Relaxed structures from a DFT study of these cases:
- an O vacancy with added H near the interface of SiO2 on the polar faces of 4H-SiC (model 3)
- an O vacancy near the interface of SiO2 on the polar faces of 4H-SiC (model 3)

They can include metastable forms and reference structures, such as a clean host or a free molecule. Learned potentials proposed many of the starting structures, and made any amorphous part.

A periodic cell (C91H9O61Si119, net moment 1 μB), relaxed in r2SCAN:
280
Lattice="11.0972 0 0 -0.4268 11.089 0 -0.2774 0.1456 26.3739" pbc="T T T"
C 4.123 4.499 0.597
C 3.272 7.487 0.582
C 0.038 0.055 0.739
C 8.031 0.791 0.664
C 5.029 1.528 0.691
C 1.959 2.186 0.744
C 10.13 3.014 0.72
C 7.135 3.767 0.667
C 1.154 5.223 0.736
C 5.508 9.647 0.668
C 9.298 5.97 0.783
C 6.312 6.711 0.75
C 0.333 8.175 0.783
C 8.51 8.986 0.813
C 2.415 10.412 0.833
Si 3.716 2.754 1.228
Si 9.772 1.266 1.267
Si 6.738 2.03 1.302
Si 0.726 3.5 1.328
Si 8.849 4.245 1.313
Si 5.85 4.984 1.296
Si 2.865 5.741 1.258
Si 8.029 7.206 1.335
Si 5.012 7.943 1.293
Si 4.189 10.887 1.275
Si -0.104 6.458 1.359
Si 2.029 8.66 1.368
Si 10.229 9.448 1.399
Si 7.173 10.187 1.362
Si 1.625 0.546 1.613
C 9.731 1.278 3.192
C 6.729 2.023 3.192
C 3.725 2.762 3.158
C 0.749 3.5 3.221
C 8.856 4.238 3.208
C 5.86 4.982 3.186
C 2.886 5.731 3.171
C -0.095 6.461 3.243
C 8.018 7.218 3.221
C 5.011 7.943 3.191
C 7.167 10.165 3.234
C 4.171 10.89 3.192
C 2.041 8.667 3.254
C 10.178 9.427 3.276
C 1.616 0.545 3.402
Si 6.303 0.3 3.844
Si 8.441 2.51 3.831
Si 5.439 3.257 3.814
Si 2.461 4.002 3.822
Si 7.578 5.477 3.83
Si 4.586 6.217 3.826
Si 6.725 8.434 3.843
Si 3.346 1.049 3.88
Si 0.313 1.794 3.901
Si 10.567 4.737 3.854
Si 1.613 6.945 3.865
Si 9.728 7.697 3.872
Si 3.745 9.17 3.856
Si 0.77 9.887 3.939
Si 8.881 10.654 3.867
C 6.306 0.296 5.738
C 8.441 2.512 5.731
C 5.448 3.256 5.716
C 2.467 4 5.728
C 10.576 4.739 5.748
C 7.581 5.477 5.727
C 4.591 6.218 5.724
C 6.726 8.43 5.739
C 3.334 1.046 5.767
C 0.325 1.788 5.781
C 1.616 6.951 5.758
C 9.723 7.694 5.762
C 3.744 9.175 5.752
C 0.765 9.901 5.812
C 8.873 10.649 5.76
Si 5.87 4.985 6.347
Si 1.616 0.553 6.404
Si 9.717 1.285 6.383
Si 6.73 2.022 6.351
Si 3.748 2.774 6.367
Si 0.762 3.514 6.383
Si 8.867 4.245 6.353
Si 2.892 5.721 6.372
Si -0.091 6.465 6.385
Si 8.012 7.201 6.365
Si 5.019 7.938 6.37
Si 2.046 8.67 6.407
Si 10.147 9.414 6.407
Si 7.161 10.152 6.372
Si 4.177 10.895 6.383
C 6.73 2.018 8.237
C 3.742 2.772 8.249
C 8.875 4.25 8.233
C 5.869 4.986 8.235
C 8.018 7.203 8.249
C 1.612 0.553 8.298
C 9.724 1.281 8.26
C 0.767 3.513 8.273
C 2.89 5.724 8.263
C -0.085 6.475 8.276
C 5.017 7.936 8.26
C 2.042 8.675 8.296
C 10.149 9.417 8.295
C 7.164 10.145 8.262
C 4.17 10.893 8.265
Si 7.162 3.753 8.839
Si 10.994 0.054 8.929
Si 8.021 0.785 8.879
Si 5.013 1.537 8.877
Si 2.049 2.283 8.919
Si 10.149 3.007 8.876
Si 4.159 4.489 8.888
Si 1.187 5.24 8.913
Si 9.303 5.979 8.881
Si 6.314 6.713 8.869
Si 3.313 7.439 8.922
Si 0.335 8.197 8.941
Si 8.448 8.916 8.919
Si 5.453 9.66 8.89
Si 2.466 10.401 8.921
C 7.164 3.757 10.704
C 6.322 6.717 10.749
C 8.028 0.779 10.757
C 5.007 1.536 10.765
C 2.06 2.292 10.825
C 10.145 3.009 10.752
C 4.15 4.49 10.784
C 1.182 5.241 10.81
C 9.32 5.986 10.768
C 3.307 7.434 10.834
C 8.459 8.906 10.835
C 5.454 9.655 10.778
C 2.464 10.407 10.814
C -0.535 11.139 10.833
C 0.343 8.21 10.862
Si 6.737 2.023 11.299
Si 8.878 4.251 11.318
Si 5.878 4.988 11.31
Si 1.6 0.571 11.442
Si 0.737 3.501 11.415
Si 8.027 7.163 11.438
Si 5.03 7.924 11.394
Si 7.169 10.148 11.396
Si 4.177 10.893 11.399
Si 9.722 1.312 11.463
Si 3.769 2.779 11.47
Si 2.874 5.702 11.474
Si -0.081 6.479 11.454
Si 2.057 8.697 11.49
Si 10.153 9.436 11.507
C 6.719 2.008 13.113
C 8.901 4.261 13.143
C 5.858 4.996 13.127
C 1.655 0.561 13.339
C 0.719 3.573 13.309
C 5.034 7.891 13.271
C 7.152 10.118 13.276
C 4.204 10.886 13.29
C 9.597 1.317 13.444
C 2.872 5.684 13.444
C -0.062 6.503 13.37
C 8.029 7.12 13.369
C 2.088 8.714 13.434
Si 0.277 1.799 13.524
C 3.794 2.785 13.464
C 10.157 9.47 13.474
Si 6.336 0.341 13.784
Si 3.383 1.022 13.939
Si 8.274 2.671 13.902
Si 5.649 3.315 13.903
Si 10.507 4.789 13.878
Si 7.534 5.279 13.892
Si 4.638 6.15 13.867
Si 6.745 8.362 13.852
Si 2.395 3.928 14.043
Si 1.644 6.991 14.038
Si 9.718 7.694 14.012
Si 3.86 9.164 13.972
Si 8.782 10.66 14.029
Si 0.81 9.973 14.055
C 7.15 3.763 15.129
H 0.101 1.998 15.35
O 6.455 0.548 15.405
O 10.196 4.885 15.507
O 4.854 5.955 15.482
H 9.712 7.664 15.496
O 6.703 8.265 15.48
O 3.408 0.843 15.569
O 4.216 9.141 15.613
O 2.02 3.604 15.677
O 1.714 7.154 15.688
O 0.988 10.2 15.704
O 8.473 10.66 15.671
H 7.155 3.756 16.214
Si 0.928 2.639 16.438
Si 5.546 8.75 16.506
Si 7.113 11.097 16.472
Si 2.358 0.133 16.571
Si 10.476 4.879 17.092
Si 4.716 6.053 17.078
O 1.501 1.364 17.219
Si 1.843 6.712 17.239
O 6.293 9.952 17.301
O -0.146 3.354 17.413
O 7.918 1.202 17.476
O 3.183 5.87 17.494
O 5.213 7.537 17.522
O 0.629 5.744 17.555
O 5.515 4.865 17.804
O 2.677 10.56 17.822
O 9.304 5.516 18.01
O 1.788 7.831 18.407
Si 7.605 1.671 18.969
O 7.037 3.182 19.018
Si 5.718 4.098 19.21
Si 9.605 6.261 19.449
O 10.489 7.636 19.433
Si 2.561 10.531 19.435
O 4.46 3.16 19.618
O 6.531 0.682 19.69
Si 0.894 8.202 19.721
O 8.997 1.618 19.794
O 1.146 9.813 19.845
O 3.825 9.623 19.909
O 8.155 6.662 20.015
O 3.039 0.942 20.065
O 10.396 5.145 20.34
O 5.96 5.208 20.359
O 5.862 7.864 20.509
Si 3.838 2.178 20.76
Si 6.752 6.547 20.797
Si 4.766 8.935 21.035
O 1.345 7.603 21.168
Si 6.275 0.598 21.302
Si 9.049 1.69 21.402
O 5.017 1.537 21.669
O 5.576 10.156 21.749
O 2.916 3.053 21.75
Si 10.348 4.493 21.819
O 9.409 3.184 21.856
O 10.125 0.654 22.003
O 7.598 1.232 21.99
O 3.795 8.139 22.041
O 2.8 5.699 22.093
Si 2.46 7.273 22.299
O 0.692 4.152 22.439
O 7.092 6.39 22.377
Si 2.295 4.256 22.625
O 9.638 5.582 22.756
O 8.74 9.634 23.253
Si 8.251 6 23.426
Si 9.502 11.054 23.446
O 2.009 7.597 23.859
O -0.125 11.018 24.111
O 2.708 4.187 24.206
O 8.662 7.277 24.309
Si 8.055 8.741 24.42
O 9.029 0.833 24.46
O 7.782 4.9 24.484
O 6.449 8.618 24.516
O 5.284 4.143 24.599
O 7.135 2.428 24.657
O 4.074 6.409 24.749
O 3.958 9.114 24.678
O 5.96 11.103 24.658
Si 3.165 7.735 25.048
Si 3.919 4.826 25.104
Si 7.591 0.992 25.186
Si 6.761 3.878 25.189
Si 5.383 9.676 25.187
Si 0.825 0.392 25.559
O 1.365 1.967 25.696
O 8.54 9.441 25.786
O 1.748 10.548 25.781
H 4.759 1.656 25.966
H 9.886 3.184 25.995
H 0.824 5.362 26.01
H 6.053 6.856 26.029
H 9.056 6.13 26.068
H 0.056 8.333 26.059

A periodic cell (C91H9O61Si119, charge -1), relaxed in r2SCAN:
280
Lattice="11.0972 0 0 -0.4268 11.089 0 -0.2774 0.1456 26.3739" pbc="T T T"
C 4.123 4.498 0.596
C 3.274 7.486 0.579
C 0.038 0.054 0.736
C 8.032 0.79 0.662
C 5.03 1.527 0.688
C 1.96 2.186 0.741
C 10.13 3.014 0.716
C 7.134 3.766 0.666
C 1.155 5.222 0.732
C 6.313 6.711 0.747
C 5.509 9.647 0.666
C 9.298 5.969 0.779
C 0.334 8.175 0.779
C 8.511 8.986 0.809
C 2.416 10.411 0.829
Si 3.717 2.753 1.23
Si 9.773 1.265 1.268
Si 6.737 2.029 1.304
Si 0.727 3.499 1.328
Si 8.85 4.244 1.313
Si 5.85 4.984 1.298
Si 2.866 5.741 1.26
Si 8.03 7.206 1.333
Si 5.013 7.942 1.294
Si 4.189 10.886 1.276
Si -0.103 6.457 1.358
Si 2.029 8.659 1.367
Si 10.231 9.447 1.399
Si 7.175 10.186 1.363
Si 1.626 0.545 1.611
C 9.732 1.276 3.188
C 6.73 2.022 3.188
C 3.726 2.761 3.155
C 0.75 3.498 3.217
C 8.857 4.237 3.203
C 5.86 4.981 3.183
C 2.887 5.731 3.168
C -0.094 6.459 3.238
C 8.018 7.218 3.216
C 5.012 7.941 3.188
C 7.167 10.164 3.231
C 4.172 10.888 3.188
C 2.042 8.665 3.25
C 10.179 9.425 3.272
C 1.617 0.543 3.398
Si 6.304 0.299 3.846
Si 8.442 2.509 3.832
Si 5.441 3.256 3.816
Si 2.462 4 3.824
Si 7.578 5.476 3.83
Si 4.586 6.216 3.828
Si 6.727 8.433 3.845
Si 3.347 1.047 3.881
Si 0.314 1.792 3.902
Si 10.568 4.736 3.854
Si 1.613 6.943 3.867
Si 9.728 7.694 3.871
Si 3.746 9.169 3.858
Si 0.771 9.885 3.94
Si 8.882 10.653 3.868
C 6.307 0.294 5.736
C 8.442 2.51 5.726
C 5.451 3.254 5.712
C 2.469 3.998 5.723
C 10.577 4.737 5.743
C 7.58 5.477 5.72
C 4.592 6.217 5.722
C 6.727 8.429 5.736
C 3.745 9.173 5.749
C 3.336 1.043 5.763
C 0.326 1.785 5.776
C 1.616 6.949 5.755
C 9.723 7.689 5.755
C 0.766 9.899 5.807
C 8.874 10.646 5.755
Si 5.871 4.983 6.35
Si 1.617 0.551 6.407
Si 9.719 1.283 6.386
Si 6.733 2.021 6.357
Si 3.75 2.772 6.369
Si 0.763 3.511 6.386
Si 8.866 4.244 6.351
Si 2.892 5.719 6.376
Si -0.091 6.461 6.388
Si 8.013 7.199 6.367
Si 5.02 7.937 6.374
Si 2.046 8.668 6.411
Si 10.147 9.408 6.405
Si 7.163 10.151 6.378
Si 4.178 10.894 6.388
C 6.734 2.016 8.236
C 3.746 2.769 8.242
C 8.872 4.25 8.22
C 5.869 4.984 8.232
C 8.019 7.201 8.246
C 1.615 0.55 8.29
C 9.727 1.278 8.253
C 0.769 3.51 8.265
C 2.89 5.722 8.261
C -0.085 6.469 8.273
C 5.018 7.935 8.258
C 2.042 8.672 8.293
C 10.149 9.408 8.28
C 7.167 10.145 8.261
C 4.173 10.891 8.264
Si 7.164 3.751 8.843
Si 8.03 0.786 8.897
Si 5.017 1.536 8.883
Si 2.052 2.28 8.921
Si 10.147 3.009 8.872
Si 4.158 4.485 8.89
Si 1.186 5.233 8.923
Si 9.304 5.974 8.884
Si 6.314 6.711 8.871
Si 3.313 7.436 8.926
Si 0.335 8.192 8.944
Si 8.451 8.914 8.921
Si 5.456 9.661 8.896
Si 2.466 10.401 8.93
Si 10.569 11.131 8.924
C 10.134 3.029 10.725
C 7.164 3.757 10.705
C 6.322 6.715 10.747
C 8.054 0.785 10.767
C 5.015 1.534 10.766
C 2.074 2.292 10.809
C 4.151 4.488 10.782
C 1.18 5.227 10.809
C 9.318 5.985 10.768
C 3.308 7.431 10.832
C 8.46 8.903 10.832
C 5.459 9.656 10.779
C 2.462 10.41 10.812
C -0.53 11.104 10.797
C 0.345 8.2 10.86
Si 6.754 2.016 11.305
Si 8.88 4.248 11.322
Si 5.877 4.985 11.31
Si 0.721 3.457 11.437
Si 8.028 7.163 11.439
Si 5.031 7.924 11.393
Si 7.181 10.159 11.399
Si 4.173 10.892 11.399
Si 1.566 0.593 11.46
Si 9.815 1.333 11.5
Si 3.768 2.775 11.469
Si 2.867 5.694 11.473
Si -0.076 6.467 11.456
Si 2.056 8.703 11.486
Si 10.156 9.432 11.501
C 6.715 2.008 13.119
C 8.9 4.258 13.149
C 5.856 4.995 13.124
Si 0.266 1.792 13.34
C 0.719 3.59 13.328
C 5.034 7.889 13.269
C 7.155 10.114 13.279
C 4.208 10.884 13.29
C 1.674 0.548 13.351
C 2.871 5.68 13.44
C -0.065 6.502 13.374
C 8.028 7.119 13.368
C 2.088 8.711 13.429
C 9.573 1.32 13.504
C 3.79 2.784 13.465
C 10.158 9.473 13.471
Si 6.339 0.338 13.782
Si 6.744 8.361 13.849
Si 3.381 1.018 13.941
Si 8.275 2.662 13.918
Si 5.643 3.313 13.903
Si 10.511 4.782 13.887
Si 7.532 5.275 13.894
Si 4.632 6.147 13.858
Si 1.646 6.989 14.028
Si 9.719 7.697 14.006
Si 3.856 9.163 13.965
Si 8.782 10.664 14.041
Si 2.382 3.921 14.054
Si 0.815 9.98 14.055
C 7.137 3.77 15.132
O 6.455 0.533 15.407
H 0.011 2.056 15.406
O 10.19 4.881 15.523
O 4.834 5.953 15.48
H 9.709 7.666 15.491
O 6.693 8.255 15.48
O 3.42 0.844 15.576
O 4.207 9.133 15.611
O 2.023 3.602 15.69
O 1.732 7.161 15.682
O 0.995 10.194 15.712
O 8.466 10.608 15.69
H 7.147 3.759 16.216
Si 0.895 2.639 16.427
Si 5.535 8.741 16.5
Si 7.111 11.072 16.469
Si 2.352 0.148 16.566
Si 10.481 4.89 17.103
Si 4.697 6.049 17.071
O 1.5 1.373 17.219
Si 1.842 6.733 17.233
O 6.279 9.939 17.308
O 7.913 1.181 17.476
O -0.097 3.399 17.473
O 3.167 5.87 17.507
O 5.201 7.529 17.523
O 0.593 5.82 17.561
O 5.499 4.863 17.804
O 2.677 10.574 17.823
O 9.297 5.515 18.027
O 1.804 7.854 18.408
Si 7.598 1.663 18.959
O 7.032 3.176 19.011
Si 5.72 4.101 19.204
Si 9.614 6.274 19.447
O 10.495 7.653 19.439
Si 2.56 10.542 19.429
O 4.464 3.17 19.636
O 6.523 0.684 19.695
Si 0.902 8.216 19.715
O 8.989 1.612 19.791
O 3.822 9.631 19.915
O 1.147 9.826 19.853
O 8.17 6.684 20.029
O 3.043 0.947 20.076
O 5.979 5.212 20.351
O 10.407 5.168 20.351
O 5.867 7.872 20.505
Si 3.84 2.182 20.768
Si 6.76 6.556 20.791
Si 4.767 8.94 21.031
O 1.353 7.613 21.165
Si 6.273 0.601 21.305
Si 9.045 1.692 21.395
O 5.018 1.541 21.682
O 2.916 3.051 21.763
O 9.406 3.189 21.842
Si 10.347 4.497 21.818
O 5.575 10.158 21.753
O 10.125 0.662 22.003
O 7.598 1.232 21.992
O 3.806 8.133 22.04
O 2.794 5.699 22.093
Si 2.463 7.276 22.295
O 0.687 4.149 22.444
O 7.09 6.398 22.375
Si 2.29 4.257 22.629
O 9.634 5.574 22.768
O 8.741 9.638 23.249
Si 8.245 6.003 23.426
Si 9.502 11.059 23.443
O 2.013 7.598 23.856
O -0.124 11.02 24.108
O 2.701 4.193 24.21
O 8.662 7.281 24.304
Si 8.056 8.745 24.416
O 9.03 0.835 24.46
O 7.765 4.91 24.485
O 6.45 8.622 24.511
O 5.277 4.133 24.599
O 7.141 2.431 24.654
O 4.077 6.408 24.746
O 3.961 9.113 24.676
O 5.96 11.106 24.657
Si 3.168 7.734 25.048
Si 3.916 4.825 25.107
Si 7.592 0.994 25.187
Si 6.756 3.878 25.191
Si 5.384 9.677 25.187
Si 0.825 0.392 25.558
O 1.366 1.966 25.691
O 8.541 9.444 25.782
O 1.749 10.547 25.776
H 4.758 1.655 25.963
H 9.887 3.182 25.992
H 0.827 5.361 26.007
H 6.052 6.854 26.026
H 9.058 6.128 26.064
H 0.057 8.333 26.055

A periodic cell (C91H9O61Si119, net moment 1 μB), relaxed in r2SCAN:
280
Lattice="11.0972 0 0 -0.4268 11.089 0 -0.2774 0.1456 26.3739" pbc="T T T"
C 4.12 4.499 0.597
C 3.27 7.488 0.581
C 0.036 0.055 0.741
C 8.029 0.791 0.664
C 5.027 1.529 0.691
C 1.957 2.187 0.745
C 10.127 3.015 0.721
C 7.133 3.768 0.667
C 1.152 5.223 0.737
C 5.505 9.648 0.668
C 9.296 5.97 0.784
C 6.31 6.712 0.751
C 0.331 8.176 0.784
C 8.508 8.986 0.814
C 2.413 10.413 0.834
Si 3.714 2.755 1.228
Si 9.77 1.266 1.267
Si 6.736 2.031 1.302
Si 0.724 3.5 1.329
Si 8.847 4.245 1.313
Si 5.848 4.984 1.296
Si 2.863 5.742 1.258
Si 8.027 7.206 1.336
Si 5.01 7.944 1.292
Si 4.187 10.887 1.275
Si -0.107 6.459 1.361
Si 2.027 8.66 1.367
Si 10.227 9.449 1.4
Si 7.171 10.187 1.362
Si 1.623 0.547 1.613
C 9.729 1.278 3.194
C 6.727 2.024 3.192
C 3.722 2.763 3.159
C 0.746 3.5 3.223
C 8.854 4.238 3.209
C 5.859 4.982 3.187
C 2.884 5.732 3.171
C -0.098 6.461 3.245
C 8.016 7.218 3.223
C 5.009 7.943 3.191
C 7.165 10.165 3.234
C 4.168 10.89 3.192
C 2.039 8.667 3.255
C 10.177 9.427 3.278
C 1.614 0.545 3.404
Si 6.301 0.3 3.843
Si 8.439 2.511 3.832
Si 5.437 3.257 3.814
Si 2.458 4.002 3.823
Si 7.577 5.476 3.832
Si 4.583 6.217 3.826
Si 6.723 8.434 3.842
Si 3.344 1.049 3.88
Si 0.311 1.794 3.902
Si 10.565 4.737 3.856
Si 1.611 6.945 3.866
Si 9.726 7.697 3.874
Si 3.743 9.17 3.855
Si 0.767 9.888 3.94
Si 8.879 10.654 3.868
C 6.303 0.295 5.737
C 8.439 2.512 5.732
C 5.444 3.256 5.716
C 2.464 4 5.729
C 7.58 5.476 5.73
C 4.589 6.217 5.725
C 6.724 8.429 5.738
C 3.331 1.046 5.768
C 0.323 1.788 5.783
C 10.575 4.74 5.751
C 1.614 6.951 5.76
C 9.723 7.696 5.767
C 3.742 9.174 5.752
C 0.763 9.902 5.815
C 8.871 10.649 5.761
Si 6.726 2.022 6.349
Si 5.868 4.984 6.347
Si 1.613 0.554 6.405
Si 9.716 1.286 6.384
Si 3.744 2.774 6.369
Si 0.76 3.514 6.385
Si 8.867 4.243 6.357
Si 2.89 5.721 6.374
Si -0.092 6.465 6.388
Si 8.01 7.201 6.365
Si 5.017 7.937 6.369
Si 2.044 8.67 6.408
Si 10.146 9.416 6.411
Si 7.159 10.15 6.37
Si 4.174 10.895 6.382
C 6.726 2.018 8.234
C 8.877 4.247 8.24
C 5.867 4.985 8.234
C 8.017 7.203 8.25
C 1.609 0.555 8.301
C 9.721 1.281 8.261
C 3.737 2.772 8.252
C 0.766 3.513 8.276
C 2.887 5.723 8.267
C -0.085 6.474 8.28
C 5.015 7.934 8.258
C 2.04 8.675 8.297
C 10.149 9.421 8.303
C 7.161 10.142 8.259
C 4.167 10.892 8.264
Si 7.16 3.753 8.837
Si 10.993 0.059 8.936
Si 8.015 0.783 8.87
Si 5.009 1.536 8.875
Si 2.044 2.284 8.926
Si 10.153 3.003 8.884
Si 4.158 4.489 8.89
Si 1.185 5.236 8.919
Si 9.303 5.979 8.882
Si 6.312 6.712 8.869
Si 3.312 7.438 8.922
Si 0.334 8.196 8.945
Si 8.447 8.915 8.92
Si 5.449 9.658 8.887
Si 2.462 10.402 8.92
C 8.013 0.773 10.745
C 7.164 3.755 10.701
C 6.321 6.715 10.748
C -0.11 0.068 10.85
C 5 1.535 10.76
C 2.049 2.29 10.838
C 10.156 2.994 10.768
C 4.151 4.489 10.785
C 1.18 5.237 10.823
C 9.321 5.984 10.767
C 3.305 7.433 10.831
C 8.457 8.906 10.833
C 5.448 9.652 10.773
C 2.46 10.407 10.815
C 0.341 8.211 10.864
Si 6.727 2.023 11.29
Si 8.882 4.248 11.313
Si 5.878 4.986 11.312
Si 1.611 0.561 11.45
Si 0.744 3.512 11.442
Si 8.027 7.16 11.439
Si 5.029 7.921 11.394
Si 7.16 10.141 11.393
Si 4.176 10.892 11.398
Si 9.678 1.299 11.451
Si 3.767 2.779 11.476
Si 2.878 5.704 11.479
Si -0.083 6.481 11.463
Si 2.056 8.696 11.491
Si 10.15 9.438 11.513
C 6.723 2.003 13.101
C 8.908 4.259 13.132
C 5.862 4.993 13.13
C 1.62 0.584 13.328
C 0.719 3.523 13.341
C 5.036 7.89 13.269
C 7.148 10.118 13.269
C 4.198 10.888 13.284
C 9.626 1.313 13.392
C 2.875 5.686 13.436
C -0.059 6.495 13.376
C 8.032 7.116 13.367
C 2.089 8.719 13.425
C 3.8 2.783 13.456
C 10.154 9.463 13.47
Si 6.33 0.339 13.779
Si 6.748 8.36 13.849
Si 3.365 1.026 13.93
Si 0.269 1.791 13.919
Si 8.287 2.663 13.87
Si 5.653 3.307 13.898
Si 10.513 4.772 13.888
Si 7.543 5.272 13.887
Si 4.64 6.149 13.868
Si 1.651 6.996 14.032
Si 9.721 7.689 14.016
Si 3.86 9.166 13.97
Si 0.807 9.982 14.046
Si 8.784 10.667 14.009
Si 2.411 3.929 14.061
C 7.168 3.739 15.117
O 6.453 0.56 15.396
H 0.201 1.761 15.382
O 10.155 4.894 15.497
O 4.858 5.957 15.482
H 9.712 7.668 15.499
O 6.714 8.267 15.476
O 3.41 0.834 15.555
O 4.228 9.143 15.607
O 8.47 10.688 15.648
O 2.14 3.687 15.697
O 1.742 7.188 15.674
O 0.984 10.204 15.692
H 7.175 3.736 16.202
Si 5.557 8.756 16.501
Si 7.116 11.112 16.462
Si 2.334 0.159 16.556
Si 1.54 3.015 17.107
Si 10.491 4.859 17.069
Si 4.717 6.064 17.078
O 1.492 1.39 17.178
Si 1.844 6.748 17.227
O 6.305 9.962 17.29
O -0.056 3.368 17.367
O 7.914 1.215 17.468
O 0.618 5.788 17.504
O 3.183 5.909 17.501
O 5.231 7.543 17.519
O 5.504 4.867 17.803
O 2.653 10.564 17.805
O 9.319 5.482 18.007
O 1.779 7.854 18.403
Si 7.604 1.679 18.963
O 7.039 3.192 19.014
Si 5.717 4.102 19.209
Si 9.608 6.244 19.436
O 10.485 7.627 19.427
Si 2.549 10.534 19.418
O 4.466 3.158 19.619
O 6.529 0.69 19.683
Si 0.883 8.21 19.719
O 8.995 1.622 19.792
O 1.136 9.82 19.848
O 3.817 9.627 19.894
O 8.155 6.649 19.997
O 3.033 0.946 20.052
O 10.402 5.142 20.342
O 5.954 5.211 20.358
O 5.862 7.867 20.495
Si 3.833 2.177 20.755
Si 6.753 6.55 20.786
Si 4.761 8.937 21.017
O 1.338 7.606 21.164
Si 6.27 0.598 21.294
Si 9.043 1.691 21.4
O 5.008 1.53 21.666
O 2.914 3.052 21.747
O 5.573 10.154 21.735
Si 10.346 4.49 21.82
O 9.403 3.184 21.859
O 10.12 0.656 22.003
O 7.592 1.23 21.986
O 3.793 8.139 22.027
O 2.793 5.699 22.09
Si 2.457 7.275 22.291
O 0.688 4.146 22.443
O 7.098 6.402 22.366
Si 2.291 4.255 22.622
O 9.637 5.58 22.758
O 8.739 9.635 23.254
Si 8.249 6.004 23.421
Si 9.5 11.056 23.444
O 2.01 7.599 23.854
O -0.126 11.02 24.11
O 2.705 4.188 24.203
O 8.662 7.278 24.308
Si 8.056 8.742 24.42
O 9.028 0.833 24.462
O 7.771 4.908 24.479
O 6.449 8.62 24.518
O 5.279 4.137 24.601
O 7.138 2.431 24.658
O 4.074 6.408 24.749
O 3.958 9.114 24.677
O 5.958 11.105 24.659
Si 3.164 7.735 25.044
Si 3.915 4.825 25.102
Si 7.59 0.993 25.185
Si 6.758 3.88 25.188
Si 5.382 9.677 25.186
Si 0.822 0.393 25.559
O 1.363 1.968 25.698
O 8.541 9.439 25.787
O 1.746 10.548 25.782
H 4.756 1.657 25.966
H 9.884 3.184 25.996
H 0.82 5.363 26.012
H 6.052 6.856 26.03
H 9.054 6.13 26.069
H 0.053 8.333 26.06
